A Zn atom (bonded to 5 O; 2.77 Å from the defect) at interstitial H (charge -1; as a hydroxyl; nearest metals In at 2.3 Å, In at 2.7 Å, Zn at 2.8 Å, In at 2.8 Å and Zn at 3.0 Å) in amorphous indium zinc oxide with an atomic In:Zn ratio of 1:1 was studied in LAK on r2SCAN geometries (remark: such values missed their lab check; a learned potential made the glass; it may ionize in a larger cell; metals trap two of the electrons, and in HSE06 such forms are almost never as stable as charge +1; includes a lasting rearrangement of the glass), where its ⁶⁷Zn quadrupole coupling C_Q (eQV_zz/h) equals -11.0 MHz. the gas-phase reaction Cu(acnac)2 → Cu(acnac) + acnac (acnac: 4-methylamino-3-penten-2-onato) was studied in PBE0-D3(BJ) (remark: not checked against measurements), where its ΔH_diss(298 K) of the bond equals 284.1 kJ mol⁻¹ and its ΔS_rxn at 298 K and 1 bar equals 214 J/(mol K). the gas-phase reaction Al(dmap)I2 → Al(CH3N(CH2)CH3)I2 + CH3CHO (dmap: 1-dimethylamino-2-propoxide) was studied in rev-vdW-DF2//PBE0-D3(BJ) (remark: the same calculation in ωB97M-V missed its lab check on main-group barriers; the saddle lies below the separated products), where its activation enthalpy at 298 K (one step) equals 238.8 kJ mol⁻¹. a 4-layer stack of H-MoTe2 in AbA CaC AcA CaC stacking (sites lettered from the bottom, anions in capitals) was studied in optB86b-vdW (remark: not checked against measurements), where its Δz between the facing atomic planes of layers 1 and 2 (bottom layer = 1) equals 3.452 Å, its Δz between the facing atomic planes of layers 2 and 3 (bottom layer = 1) equals 3.414 Å and its Δz between the facing atomic planes of layers 3 and 4 (bottom layer = 1) equals 3.409 Å. Within r2SCAN-D4//PBE0-D3(BJ), the gas-phase reaction WF(OH)5 → WF(OH)4 + OH (remark: not checked against measurements) is found to have a ΔH_diss(298 K) of the bond of 359.8 kJ mol⁻¹. Within HSE06 hybrid DFT, diamond (carbon) is found to have a C self-force constant (same in all directions) of 48.9 eV/Å². An N atom (in C6H6N; bonded to H and C, and to In of the surface) of the adsorbed product of the step OH* + aniline → NHPh* + H2O on hydroxyl-terminated bixbyite In2O3(111) with 3.4 bridging OH groups per square nanometer (coverage 0.56 per nm²) was studied in r2SCAN+rVV10 (remark: the product may have lower forms), where its N-H bond distance equals 1.02 Å, its N-C bond distance equals 1.36 Å, its distance from adsorbate N to the bonded surface In atom equals 2.19 Å and its Δz above the uppermost heavy atom of the adsorbate-free surface equals 0.8 Å. Within HISS, the V_Si–V_Si center in 4H-carborundum (on the quasi-cubic site of Si and the quasi-cubic site of Si, net spin 3 μB at charge -1 and 4 μB at charge -2) (remark: the same atoms are lower as another defect; the spin is unsure; the pair isn't bound at some charges; such values missed their lab check) is found to have a vertical optical transition energy for electron ionization at q = -2 of 1.77 eV and an Eem^vert (h⁺ capture, initial q = -2) of 1.91 eV. Within transition-state theory on optB88-vdW//r2SCAN+rVV10, the reaction Ru(chd)(CO)2* + H2 → Ru(chd)(CO)2(H2) (which leaves the surface) on amorphous SiO2 with 4.1 OH per nm², carrying the product of Ru(chd)(CO)3 → Ru(chd)(CO)2* + CO (1.45 nm² cell, gas at 10 Pa) (remark: not checked against measurements; one patch of a glass that a learned potential made; the precursor's own reaction is doubtful; the slab has a lower form) is found to have an Arrhenius activation energy for desorption of the gaseous product at 250 °C of 0.75 eV and a common logarithm of k_des in s⁻¹ for the volatile product at 250 °C of 10.6. Within optB88-vdW//rev-vdW-DF2, the surface reaction MoONCl(ads) → MoOCl(ads) + N(ads) on the Mo/N termination of β-Mo2N(001) (remark: this method puts whole depositions too far uphill) is found to have a ΔrE for separately adsorbed species of -0.24 eV. Within transition-state theory on ωB97M-V//r2SCAN+rVV10, the reaction WCl5 → WCl4* + Cl* on a-HfO2 with an OH site density of 6.7 sites/nm² (1.19 nm² cell, gas at 10 Pa) (remark: r2SCAN+rVV10 missed its lab check on sticking probabilities; a higher saddle may lie on the way; includes a rearrangement of the surface; one patch of a glass that a learned potential made; other bonds change too; the product can fall back, so it assumes a further step that takes 1 s) is found to have a log10 of the net rate per site in s⁻¹ at 150 °C, ignoring competing reactions of 4.1, a log10 of the net rate per site in s⁻¹ at 250 °C, ignoring competing reactions of 4.1, a log10 of the net rate per site in s⁻¹ at 350 °C, ignoring competing reactions of 3.9 and a log10 of the net rate per site in s⁻¹ at 450 °C, ignoring competing reactions of 3.6. gaseous FeI(CO)4 (name: tetracarbonyliodoiron) was studied in ωB97X-D3(BJ), where its Hirshfeld charge of the iron atom equals -0.03 e, its Hirshfeld charge of the iodine atom equals -0.18 e, its min. signed Hirshfeld charge on one CO ligand equals 0.04 e, its highest sum of the C and O Hirshfeld charges within one carbonyl ligand equals 0.06 e, its Hirshfeld spin population on the Fe atom equals 0.89 and its Hirshfeld spin population on the I atom equals 0.08. Within r2SCAN meta-GGA, Ni_i in scandium aluminum nitride ScAl7N8 (space group #8) (an ordered alloy) (remark: a lower state may be missing) is found to have a number of unpaired electrons in the +3 charge state of 1, a number of unpaired electrons in the +2 charge state of 2, a number of unpaired electrons in the +1 charge state of 1, a number of unpaired electrons in the 0 charge state of 0.0, a number of unpaired electrons in the -1 charge state of 1 and a number of unpaired electrons in the -2 charge state of 0.0. A C atom (in C3H6O2; bonded to 3 H and C) of reacted EtCOOH (inserted into a surface Si-Si bond) on Si(100)-(2×1):H,OH with one of each on every dimer and all OH along the same edge of the row (coverage 0.85 per nm²) was studied in PBEsol ΔSCF on r2SCAN+rVV10 geometries (remark: other products may be lower), where its C 1s binding energy (referenced to the vacuum level of the adsorbate-free surface, calibrated to one measured line) equals 289.29 eV. an isolated pair of neutral Cd and In atoms (lowest electronic state found, classical scattering by the repulsive part of the potential, by centre-of-mass energy) was studied in scalar-relativistic MP2 (remark: not checked against measurements), where its momentum-transport cross section for collisions at 100 eV equals 5.43 Å². Within r2SCAN+rVV10//rev-vdW-DF2, the dissociation of adsorbed CH3C(CH2)(CH3)N into adsorbed CH3C(CH2)CH3 and N on Mo(321) (remark: not checked against measurements) is found to have a ΔrE for separately adsorbed species of -0.22 eV. Within LAK + Boltzmann transport with a constant mean free path, PtTl2 (space group I4/mcm) (r2SCAN structure) (remark: the same calculation in r2SCAN missed its lab check; a component's sign depends on the scattering that is assumed) is found to have an ordinary RH at 295 K (H ∥ a, low-field limit, negative if electron-like) of -3.85 ×10⁻¹⁰ m³/C, a low-field ordinary Hall coefficient RH at 295 K for B ∥ c of -6.83 ×10⁻¹⁰ m³/C and an ordinary RH at 295 K (low-field limit, directional average, negative if electron-like) of -4.84 ×10⁻¹⁰ m³/C. MoCl5 adsorbed on a full inhibitor layer of 1,2-ethanedithiol (bound by ethanedithiol + NH2* → C2H5S2* + NH3; 3.4 per nm²), less one molecule per cell, on amorphous Si3N4 with 4.3 NH2 and 4.3 NH per nm² (1.16 nm² cell, gas at 10 Pa) was studied in transition-state theory on rev-vdW-DF2//r2SCAN+rVV10 (remark: not checked against measurements; one patch of a glass that a learned potential made; the reference layer relaxed to a lower form; the slab has a lower form; with estimated vibrations), where its log₁₀ of the equilibrium fractional surface coverage of the undissociated molecule at 400 °C, reactions excluded equals -4.9. Within B3LYP-D4/C-PCM, the first Si-N cleavage intermediate (silicon nitride cluster model Si(NHSiH3)(OH)2-NHSiH3, etching species OH⁻, aqueous) (3 further explicit waters, etchant at 1 mol/L, associative path; at this point: adduct) is found to have a distance between the central Si and the leaving N of 1.769 Å. Within HSE06 on r2SCAN geometries, an In atom (neighbours O at 2.08, 2.11, 2.19, 2.20, 2.34 and 2.35 Å; nearest metal In at 3.12 Å; 6.65 Å from the defect) at an O vacancy holding one H (charge 0; as H on metal; the missing O was bonded to 4 In; nearest metals In at 2.0 Å, In at 2.2 Å, In at 2.2 Å, In at 2.7 Å and Zn at 3.6 Å) in amorphous indium zinc oxide with an atomic In:Zn ratio of 2:1 (remark: not checked against measurements; a learned potential made the glass; it may ionize in a larger cell; this method's Ga and In couplings were 30 to 70% too small in two measured radicals; the isotropic part lacks core polarization; this form is never the stable one in HSE06) is found to have a ¹¹⁵In Fermi contact hyperfine coupling of 91.0 MHz, a weakest principal hyperfine coupling to the indium-115 nucleus of 89.0 MHz, a middle eigenvalue of the In-115 hyperfine matrix (ordered by magnitude) of 89.0 MHz and a ¹¹⁵In hyperfine interaction along the principal axis of strongest coupling of 96.0 MHz. Within RPBE//rev-vdW-DF2, the reaction Ni(EtCp)2* → Ni(cyclo[C(CHCH3)CHCHCHCH])(EtCp)* + H* on Ni(111) (remark: this method puts whole depositions too far uphill) is found to have a ΔrE for separately adsorbed species of -0.08 eV. Within scalar-relativistic r2SCAN, an isolated pair of neutral Ar and Ge atoms (lowest electronic state found) is found to have a HOMO eigenvalue at an interatomic distance of 1.8 Å of -3.89 eV, a HOMO eigenvalue at an interatomic distance of 2 Å of -4.03 eV, a HOMO eigenvalue at an interatomic distance of 2.2 Å of -4.17 eV, a HOMO eigenvalue at an interatomic distance of 2.4 Å of -4.29 eV, a HOMO eigenvalue at an interatomic distance of 2.6 Å of -4.40 eV and a HOMO eigenvalue at an interatomic distance of 2.8 Å of -4.48 eV. Within r2SCAN+rVV10, the etch step *AuF2 + *F → AuF3(g) (the Au is an adatom, and takes F from the terrace) on Au(111) + 7.7 F nm⁻² (terrace) (1.16 nm² cell) (remark: not checked against measurements) is found to have a ΔE to the separated products of 2.35 eV, a reaction energy to the adsorbed products, before desorption of 0.35 eV, a reaction energy of the product desorption step of 2.00 eV, a reaction energy to the adsorbed product in its lowest form found of 0.15 eV and a product desorption energy from the most stable adsorption geometry found of 2.19 eV. A Zn atom (bonded to 5 O; to 4 O without the defect; 2.61 Å from the defect) at interstitial H (charge +1; as a hydroxyl; nearest metals Zn at 2.6 Å, Ga at 2.7 Å, Zn at 2.8 Å, Zn at 2.8 Å and In at 2.9 Å) in amorphous In-Ga-Zn-O (In:Ga:Zn = 5:1:6) was studied in HSE06 on r2SCAN geometries (remark: such values missed their lab check; a learned potential made the glass), where its ⁶⁷Zn quadrupole coupling C_Q (eQV_zz/h) equals -27.7 MHz. the gas-phase reaction GaBr3(NMe3) → GaBr3 + NMe3 was studied in ωB97M(2)//PBE0-D3(BJ) (remark: this method missed its lab check), where its ΔH_diss(298 K) of the bond equals 157.9 kJ mol⁻¹. Within transition-state theory on optB88-vdW//r2SCAN+rVV10, the reaction C2F3O2* → C2F3O* + O* at a full inhibitor layer of CF3COOH (bound by CF3COOH → C2O2F3* + ½ H2; 6.3 per nm²) on clean (0001) surface of ruthenium (1.57 nm² cell) (remark: r2SCAN+rVV10 missed its lab check on layers' densities and losses; faster ways of decomposing weren't searched; the loss may only thin the layer; the product can fall back, so it assumes a further step that takes 1 s; the products may lie far above their lowest places) is found to have a log10 of the net rate per site in s⁻¹ at 150 °C, ignoring competing reactions of -10.8, a log10 of the net rate per site in s⁻¹ at 250 °C, ignoring competing reactions of -8.7, a log10 of the net rate per site in s⁻¹ at 350 °C, ignoring competing reactions of -7.3 and a log10 of the net rate per site in s⁻¹ at 450 °C, ignoring competing reactions of -6.3. An In atom (neighbours O at 2.05, 2.15, 2.19, 2.19, 2.35 and 2.64 Å; nearest metal Ga at 3.04 Å; 3.16 Å from the defect) at interstitial H (charge +1; as a hydroxyl; nearest metals In at 2.5 Å, In at 2.7 Å, In at 2.7 Å, Ga at 2.8 Å and Ga at 2.9 Å) in amorphous In-Ga oxide (In:Ga = 3:1) was studied in r2SCAN meta-GGA (remark: such values missed their lab check, which had only other elements; a learned potential made the glass; includes a lasting rearrangement of the glass), where its ¹¹⁵In nuclear quadrupole coupling constant (C_Q) equals 329 MHz and its quadrupolar asymmetry equals 0.70. the gas-phase dissociative ionization e⁻ + SiHMeCl → SiHMe + Cl⁺ + 2 e⁻ was studied in ωB97M-V//ωB97X-D3(BJ) (remark: not checked against measurements), where its minimum energy thermochemically required for the reaction at 0 K equals 16.65 eV. Within LAK on r2SCAN geometries, a Zn atom (bonded to 4 O at 1.96 to 2.08 Å) in low-density a-InGaZnO4 model with ρ = 5.24 g·cm⁻³ (defect-free, quenched sample 8) (remark: such values missed their lab check; a learned potential made the glass) is found to have a ⁶⁷Zn quadrupole coupling C_Q (eQV_zz/h) of 23.9 MHz. Within RPBE//r2SCAN+rVV10, the removal of one surface atom as H2O(g) on wurtzite ZnO(10-10) (initially clean) at a coverage of 4.5 HCl/nm² (1.34 nm² cell) (remark: not checked against measurements; an upper bound) is found to have a lowest removal energy found among the sites, with any ligands supplied by the surface of 1.57 eV. Within r2SCAN+rVV10//PBE0-D3(BJ), the gas-phase reaction MoO2Br → MoOBr + O (remark: not checked against measurements) is found to have a heat of reaction, ΔH, at 298 K of 634.2 kJ mol⁻¹. Within RPBE on rescaled PBEsol geometries, a free-standing 0.55 nm diameter [100] nanowire of CoAl (space group Pm-3m) (6 atoms per repeat, as Al3Co3) (remark: not checked against measurements) is found to have a per-atom excess energy E_exc vs. bulk (0 K) of 1.267 eV/atom and a surface excess energy based on nominal area at 0 K of 2.41 J/m^2.